r²SCAN gives an O atom (bonded to 2 In and 2 Zn; 2.60 Å from the defect) at an O vacancy (charge 0; the missing O was bonded to 1 In and 2 Ga; nearest metals Ga at 1.5 Å, Ga at 1.8 Å, In at 2.9 Å, In at 2.9 Å and Zn at 3.2 Å) in amorphous InGaZnO_x (In/Ga/Zn molar ratio 1/2/1) (remark: not checked against measurements; a learned potential made the glass; with the core hole its sign may differ) a ΔEB(O 1s, initial state) with respect to the pristine-film O average of -0.24 eV and an initial-state chemical shift of the O 1s XPS binding energy from the same atom's defect-free value of 0.21 eV. HSE predicts that a substitutional Sb impurity at the Zr site (Sb_{Zr}) in m-zirconia (total spin moment of 1 μB in the 0 charge state and 0 μB in the -1 charge state) (remark: one charge is never the lowest (negative U)) has a configuration coordinate displacement ΔQ for the 0/-1 transition of 2.17 amu^½ Å and a maximum ionic displacement between the 0 and -1 charge states of 0.20 Å. r²SCAN with HSE06 band edges predicts that Ar in an interstitial position (Arᵢ) in ordered Hf₀.₅Zr₀.₅O₂ (#4) (ordered phase of the alloy) (remark: the carriers may be the host's own; a lower state may be missing; a further charge may be stable) has a lowest stable charge state of 0.00 e. GGA-PBEsol predicts that B diffusion along the Σ19 (116)[1-10] symmetric tilt grain boundary in bcc Mo (remark: the same calculation in r2SCAN missed its lab check) has a segregation energy from the energetically most favorable site in bulk molybdenum (negative if exothermic) of -3.40 eV. ωB97X-D3(BJ) gives the reactant complex for gas-phase abstraction from Al(CH₃)₃ by atomic fluorine to give Al(CH₂)(CH₃)₂ and HF (in the doublet electronic state) a r_C–H (bond cleaved in the reaction) of 1.09 Å, a Mayer bond order of the C–H bond broken in the reaction of 0.95, a F–H distance (bond formed in the reaction) of 3.01 Å and a F-H Mayer bond order (bond formed by the reaction) of 0.00. transition-state theory on rev-vdW-DF2//r²SCAN+rVV10 predicts that the reaction H* + H* → H2(g) (recombinative desorption) at two bonded surface atoms (Ga-H and N-H) on otherwise uncovered (10-10) GaN at a lateral lattice strain of +1.5% (in-plane supercell area 1.35 nm²) (remark: r2SCAN+rVV10 missed its lab check on barriers) has a log10 of the rate constant in s⁻¹ at 700 °C of 1.9, a log10 of the rate constant in s⁻¹ at 900 °C of 3.9 and a log10 of the rate constant in s⁻¹ at 1100 °C of 5.3. RPBE//rev-vdW-DF2 gives the reaction Co(iPr-amd)2* → Co(CH3CH(CH3)NC(CH3)NC(CH3)CH3)(iPr-amd)* + H* on Co/Si-terminated CoSi(100) precovered with 2.6 CH3 per nm² (1.56 nm² cell, iPr-amd: N,N'-diisopropylacetamidinate) (remark: the barrier may be far too high, as the path may not begin at the reactant's lowest pose; may be bound too weakly, as this method favours another spin; it binds differently on the clean surface) a coverage-induced shift of the transition-state energy from its clean-surface value, both relative to the gas phase of 1.42 eV. r²SCAN molecular dynamics gives the recoil ejection of N from the surface of initially clean Cu(110) with 11.2 N atoms added per nm² (single recoil event of 6.331 eV, outermost N knocked outward at 0° to the surface normal, 4 N-Cu bonds to the substrate, 0.72 nm² supercell at 0 K) a N kinetic energy perpendicular to the surface at 5.9 fs of 5.40 eV, a N kinetic energy perpendicular to the surface at 12.77 fs of 3.29 eV, a N kinetic energy perpendicular to the surface at 20.36 fs of 1.68 eV, a N kinetic energy perpendicular to the surface at 33.13 fs of 0.99 eV, a N kinetic energy perpendicular to the surface at 48.68 fs of 0.73 eV and a N kinetic energy perpendicular to the surface at 65.52 fs of 0.61 eV.